We ran HSE06 on r2SCAN geometries on an O atom (bonded to 2 In and 1 Zn at 2.01 to 2.17 Å) in amorphous In-Ga-Zn oxide (In:Ga:Zn = 10:1:1) (defect-free, quenched sample 2) (remark: such values missed their lab check; a learned potential made the glass) and found that its ¹⁷O quadrupole coupling C_Q (eQV_zz/h) is 3.38 MHz.
When a C atom (bonded to 3 F and C; C-F 1.32 to 1.36 Å, C-C 1.55 Å) of intact adsorbed hexafluoroacetylacetone (enol) on β-Si3N4(0001) with 6.0 NH2 and 6.0 NH per nm² (coverage 0.67 per nm²) is calculated with HSE06 ΔSCF on r2SCAN+rVV10 geometries (remark: not checked against measurements; at best metastable, as a reacted form is lower; less sure, as electrons probably drifted into a level that the hole pulls down), the C 1s CLS (reference: C in gas-phase Hhfac, bonded to 3 F and C, heavy-neighbour distances 1.34, 1.34, 1.34, 1.52 Å) is -3.21 eV.
When the saddle point for the gas-phase SiF4 + AlH(CH3)2 → SiHF3 + Al(CH3)2F ligand-exchange reaction (step 2 of the 2-step singlet mechanism) is calculated with ωB97X-D3(BJ), the distance between the Si and F atoms whose bond is broken in the reaction is 1.79 Å, the Si-F Mayer bond order (bond broken by the reaction) is 0.64, the distance between the Al and H atoms whose bond is broken in the reaction is 1.75 Å, the Al-H Mayer bond order (bond broken by the reaction) is 0.42, the d(Si–H) for the bond formed by the reaction is 1.62 Å and the Mayer bond order of the Si–H bond formed in the reaction is 0.55.
When the gas-phase ion-pair formation e⁻ + AlH(OH2) → Al(OH2)⁺ + H⁻ + e⁻ is calculated with ωB97M-V//ωB97X-D3(BJ) (remark: not checked against measurements; a structure keeps a stray imaginary mode), the E_th (thermochemical, 0 K) is 7.23 eV.
We ran ωB97M-V/SMD//B3LYP-D4 with no outer waters on the aqueous conversion of [Co(C2H3O2)(H2O)5]⁺ (octahedral, quartet, ligand bound by 1 carboxyl O) to [Co(C2H3O2)(H2O)4]⁺ (octahedral, quartet, ligand bound by 2 carboxyl O) (balanced by liquid water; ligand, in any protonation state: acetate) (remark: not checked against measurements) and found that its standard ΔG at 25 °C is -0.3 kJ mol⁻¹.
When the reaction BN(CH3)2* → N(CH3)2* + B* on Mo(321) is calculated with rev-vdW-DF2, the B-N bond length in the transition state (breaking bond) is 2.38 Å, the absolute value of the transition-state imaginary frequency, frozen slab is 172 cm⁻¹, the Bader charge on the adsorbate in the transition state (net) is -0.98 e and the zero-point vibrational energy correction to the forward reaction barrier is -0.08 eV.
When the reaction cyclo[CH2CH2CH2CHCH2CH2CHCH]* → cod* + H* on Si-terminated PtSi(011) (axes b < a < c) (cod: 1,5-cyclooctadiene) is calculated with harmonic transition-state theory on rev-vdW-DF2 (remark: this method missed its lab check on barriers), the base-10 logarithm of the forward reaction rate constant in s⁻¹ at 200 °C is -5.8, the base-10 logarithm of the forward reaction rate constant in s⁻¹ at 300 °C is -2.4, the base-10 logarithm of the forward reaction rate constant in s⁻¹ at 400 °C is -0.1 and the log10(k_rev/s⁻¹) at 300 °C, per site at unit coverages is -2.7.
We ran DFT (r2SCAN) on the monoclinic polymorph of HfO2 (P21/c) with 50% overall cation-site Zr occupancy built up by filling adjacent cation layers in turn parallel to the bc plane of the polar phase (Hf16Zr16O64 cell at its equilibrium lattice parameters) and found that its average clamped static dielectric constant is 18.8, its lowest eigenvalue of the clamped static dielectric tensor is 15.5, its ε_2^S (static, ε_1^S ≤ ε_2^S ≤ ε_3^S, principal values) is 19.6 and its largest principal static dielectric constant at fixed strain is 21.4.
When the isolated neutral Xe–Bi diatomic system (most stable electronic state found, plus sign indicates excess positive charge on the Bi side) is calculated with scalar-relativistic r2SCAN, the μ(R = 0.4 Å) is -3.03 D, the μ(R = 0.45 Å) is -3.09 D, the μ(R = 0.5 Å) is -2.10 D, the μ(R = 0.6 Å) is -0.98 D, the μ(R = 0.7 Å) is 0.39 D and the μ(R = 0.8 Å) is 0.29 D.
We ran hybrid DFT (HSE06) on interstitial O in a stack of amorphous Al2O3 between TiN(001) electrodes with 5.2 more O per nm² (3.2 Å inside the electrode from interface 1, 8.6×10¹³ per cm²) (remark: one site in one model; not checked against measurements) and found that its E^f at E_F of the metal electrode, vs. O2 molecules is 1.74 eV.
When the (0001) I2 intrinsic stacking fault in indium mononitride (InN) (No. 186) (3% out-of-plane tensile strain, with work against the resulting constant stress counted in the energy) is calculated with DFT (r2SCAN), the excess volume per unit fault area, ΔV/A is 0.029 Å and the electron potential-energy step across the fault, towards the cation face is -0.137 eV.
We ran r2SCAN+rVV10 on a C atom (bonded to O and W, and to O of the surface) of intact adsorbed W(CO)6 on clean MgO(100) (at a coverage of 0.71/nm²) and found that its internuclear distance of the carbon-oxygen bond is 1.24 Å, its internuclear distance of the carbon-tungsten bond is 2.28 Å, its adsorbate–surface C–O bond length is 1.41 Å and its perpendicular height above the outermost heavy atom of the adsorbate-free substrate is 1.7 Å.
When V_O in a-In-Ga-Zn-O (In:Ga:Zn = 1:1:2) (162-atom model no. 7, E_F = E_CBM, chemical potential from ½O2) is calculated with HSE06 (relaxed in HSE06) (remark: a learned potential made the glass; not checked against measurements; corrected for the glass's own relaxation), the E_f + E_m (lowest formation energy, long-range migration barrier), q = +2 is 3.95 eV.
We ran LC-ωPBE-D3(BJ)/SMD//B3LYP-D4 with no outer waters and a literature proton hydration energy on the aqueous half-reaction [MnF(H2O)5]²⁺ + e⁻ ⇌ [MnF(H2O)5]⁺ (remark: the same calculation in ωB97M-V/SMD missed its lab check; the method's mean absolute error on like measurements is 0.44 V) and found that its standard half-cell reduction potential versus SHE is 1.55 V.
When the gas-phase reaction As(NEt2)3 → As(NHEt)(NEt2)2 + C2H4 is calculated with CCSD(T)//PBE0-D3(BJ) (remark: not checked against measurements), the 298 K reaction enthalpy is 70.7 kJ mol⁻¹.
When an N atom (in C8H25HfN4; bonded to 2 C and Hf, and to Hf of the surface) of reacted Hf(NMe2)4 (turned into C8H25HfN4 (with H from the slab, on Hf and O)) on a-HfO2 (6.7 OH/nm²) (at a coverage of 0.84/nm²) is calculated with r2SCAN on r2SCAN+rVV10 geometries (remark: one small patch, and a learned potential made the glass; other products may be lower), the ground-state QTAIM charge of N is -1.29 e, the atoms-in-molecules (AIM) charge on N with the core vacancy present and its charge counted is -1.20 e and the Bader electrons gained by the adsorbate upon core-hole creation (overestimates the charge transfer) is 0.17.